crystal & space group & functional & C33 [GPa] & C44 [GPa] & Voigt-Reuss-Hill Poisson ratio ν$_{VRH}$ & polycrystalline longitudinal elastic wave velocity v$_l$ [km s⁻¹] & speed of sound (shear waves, polycrystal) [km s⁻¹] & Debye temperature from elastic constants [K] \\
\hline
Cd$_3$HgS$_2$Se$_2$ & R3m & PBEsol & 88.28 & 13.57 & 0.369 & 3.607 & 1.643 & 184.8 \\